rev-vdW-DF2//r²SCAN+rVV10 predicts that bis(cyclopentadienyl)dimethylhafnium adsorbed on a full inhibitor layer of (dimethylamino)trimethylsilane (bound by SiMe3(NMe2) + H* → SiC3H9* + C2H7N; 2.5 per nm²), less one molecule per cell, on amorphous HfO2 with 6.7 OH per nm² (1.19 nm² cell) (remark: not checked against measurements; one patch of a glass that a learned potential made) has a molecular adsorption energy (negative if bound) of -0.87 eV. optB88-vdW//r²SCAN+rVV10 predicts that MoCl5 adsorbed on a full inhibitor layer of isopropanol (bound by iPrOH → C3H7O* + ½ H2; 4.0 per nm²), less one molecule per cell, on bare W(110) (1.48 nm² cell) (remark: not checked against measurements; its electronic state is in doubt) has a molecular adsorption energy (negative if bound) of -4.55 eV. rev-vdW-DF2//r²SCAN+rVV10 gives tetrakis(dimethylamido)molybdenum adsorbed on a full inhibitor layer of acetylacetone (enol) (bound by Hacac + NH2* → C5H7O2* + NH3; 3.4 per nm²) on a-Si3N4 with an areal density of 4.3 per nm² for NH2 and 4.3 per nm² for NH (1.16 nm² supercell) (remark: not checked against measurements; one patch of a glass that a learned potential made; the slab has a lower form) a molecular adsorption energy (negative if bound) of -0.87 eV. r²SCAN+rVV10 predicts that Mo(C6H6)2 adsorbed on a full inhibitor layer of aniline (bound by aniline → C6H6N* + ½ H2; 4.5 per nm²), less one molecule per cell, on clean TiN(100) surface (1.78 nm² supercell) (remark: not checked against measurements; a structure isn't fully relaxed) has a molecular adsorption energy (negative if bound) of -0.85 eV. r²SCAN+rVV10 gives tricarbonyl(trimethylenemethane)ruthenium adsorbed on a full inhibitor layer of 1,2,4-triazole (bound by triazole + OH* → C2H2N3* + H2O; 3.4 per nm²) on amorphous SiO2 with 4.1 OH per 100 Å² of surface (1.45 nm² supercell) (remark: not checked against measurements; one patch of a glass that a learned potential made; the slab has a lower form) a molecular adsorption energy (negative if bound) of -0.60 eV. rev-vdW-DF2//r²SCAN+rVV10 predicts that ethanol adsorbed on wurtzite-structure (B4) CoO(0001) with 5.7 bridging OH per nm², standing in for the native oxide of cobalt (1.40 nm² supercell) (remark: not checked against measurements; includes a rearrangement of the surface; this method nearly closes the oxide's gap) has a molecular adsorption energy (negative if bound) of -1.08 eV. rev-vdW-DF2//r²SCAN+rVV10 predicts that HfI4 adsorbed on a full inhibitor layer of aniline (bound by aniline → C6H6N* + ½ H2; 1.9 per nm²), less one molecule per cell, on bare ruthenium(0001) (1.57 nm² supercell) (remark: not checked against measurements) has a molecular adsorption energy (negative if bound) of -4.62 eV. optB88-vdW//r²SCAN+rVV10 gives bis(ethylcyclopentadienyl)ruthenium adsorbed on a full inhibitor layer of hexafluoroacetylacetone (enol) (bound by Hhfac → C5HO2F6* + ½ H2; 2.7 per nm²) on bare Cu(111) (1.48 nm² cell) (remark: not checked against measurements; the inhibitors move aside, over an unknown barrier) a molecular adsorption energy (negative if bound) of -0.78 eV. optB88-vdW//r²SCAN+rVV10 predicts that tricarbonyl(trimethylenemethane)ruthenium adsorbed on a full inhibitor layer of acetic acid (bound by AcOH + OH* → C2H3O2* + H2O; 4.1 per nm²) on amorphous MoO3 surface bearing 4.1 OH groups per square nanometer, a model of the native oxide on Mo metal (1.46 nm² supercell) (remark: not checked against measurements; a structure isn't fully relaxed; one patch of a glass that a learned potential made; the reference layer relaxed to a lower form) has a molecular adsorption energy (negative if bound) of -0.75 eV. HSE06-D3(BJ)//r²SCAN+rVV10 predicts that ethanol adsorbed on amorphous WO3 with 4.1 OH per nm² (a model of tungsten's native oxide) (1.46 nm² cell) (remark: not checked against measurements; one patch of a glass that a learned potential made) has a molecular adsorption energy (negative if bound) of -0.87 eV. r²SCAN+rVV10 gives bis(tert-butylimido)bis(dimethylamido)molybdenum adsorbed on a full inhibitor layer of ethanol (bound by EtOH + OH* → C2H5O* + H2O; 5.4 per nm²) on amorphous Al2O3 with 7.2 OH per 100 Å² of surface (1.11 nm² supercell) (remark: not checked against measurements; crowded by its periodic images; one patch of a glass that a learned potential made; the slab has a lower form) a molecular adsorption energy (negative if bound) of -0.84 eV. optB88-vdW//r²SCAN+rVV10 gives diethylzinc adsorbed on a full inhibitor layer of (dimethylamino)trimethylsilane (bound by SiMe3(NMe2) → SiC5H14N* + ½ H2; 2.0 per nm²), less one molecule per cell, on bare molybdenum(110) (1.54 nm² supercell) (remark: not checked against measurements) a molecular adsorption energy (negative if bound) of -1.80 eV. rev-vdW-DF2//r²SCAN+rVV10 gives H2O adsorbed on a full inhibitor layer of (dimethylamino)trimethylsilane (bound by SiMe3(NMe2) + H* → SiC3H9* + C2H7N; 3.0 per nm²) on hydroxylated m-ZrO2(-111) surface (4.5 bridging OH/nm²) (1.33 nm² supercell) (remark: r2SCAN+rVV10 missed its lab check on layers' densities and losses) a molecular adsorption energy (negative if bound) of -0.69 eV.